Simulation summary

| compound | symmetry | method | average volume per atom [Å3/atom] |
|---|---|---|---|
| Ta2N3 | Cmcm, no. 63 | r2SCAN | 12.2 |
| Y9ON6F5 | Cm, no. 8 | r2SCAN | 14.1 |
| FeAlCrO4 | P4122, no. 91 | r²SCAN+U | 10.1 |
| NaBa4Sb3 | Pnma, no. 62 | r²SCAN+rVV10 | 40.1 |
| Si3P4 | I-42m, no. 121 | LAK | 19.6 |
| CuVO4 | C2/c, no. 15 | r²SCAN+U | 14.9 |
| Pb3CuSiSe4Br3 | P63, no. 173 | r2SCAN | 28.1 |
| In2SeS | Pmn21, no. 31 | r²SCAN+rVV10 | 25.2 |
| MgTiGa2B3 | R-3m, no. 166 | r2SCAN | 11.9 |
| BaY2Pd3 | Cmcm, no. 63 | r2SCAN | 25.5 |
| Mg11Ga18S36 | P1, no. 1 | HSE06 | 23.6 |
| Ga2HfO5 | Cmcm | r2SCAN | 12.0 |
| SrPdSe | F-43m, no. 216 | r2SCAN | 24.4 |
| Ac2SbN | P4/nmm | r²SCAN+rVV10 | 29.9 |
| SrLaSbO | P4/nmm, no. 129 | r²SCAN+rVV10 | 26.4 |
| KZr2V3O12 | R-3c, no. 167 | r2SCAN | 17.0 |